Simulation summary

MgCd3SeTe3 in Amm2, Sb substituting for Se, 1 in 4 by r2SCAN → substitutional energy 2.21 eV
CaMgPd2Si2 in P-3m1, Zn substituting for Pd, 1 in 18 by HSE06 → substitutional energy 1.46 eV
Y<sub>2</sub>Sc<sub>3</sub>InN<sub>6</sub> in No. 5, C-for-N substitution (C<sub>N</sub>) (site 1 of 3), 1/18 substitution by PET-OMat-S (machine-learned potential) → substitutional energy 3.46 eV
CdHg<sub>2</sub>Zn<sub>5</sub>S<sub>8</sub> in No. 156, Cl-for-S substitution (Cl<sub>S</sub>) (site 5 of 8), 1/24 substitution by PBEsol → substitutional energy 0.87 eV
L12 TaIr<sub>3</sub>, Cd-for-Ta substitution (Cd<sub>Ta</sub>), 1/8 substitution by LDA (remark: doubtful: it includes the strain energy of another functional's geometry) → substitutional energy 3.33 eV
ordered ZnS<sub>0.5</sub>Se<sub>0.5</sub> in No. 25, Te-for-S substitution (Te<sub>S</sub>) (site 1 of 3), 1/6 substitution by PBEsol → substitutional energy 1.05 eV
Mn<sub>5</sub>NiS<sub>8</sub> in No. 119, Zn-for-Mn substitution (Zn<sub>Mn</sub>) (4-fold site), 1/10 substitution by optPBE-vdW (remark: doubtful: it includes the strain energy of another functional's geometry) → substitutional energy -0.22 eV
Na<sub>2</sub>LiTaS<sub>4</sub> in No. 111, W-for-Ta substitution (W<sub>Ta</sub>), 1/4 substitution by MACE-MPA-0 (machine-learned potential) → substitutional energy 2.35 eV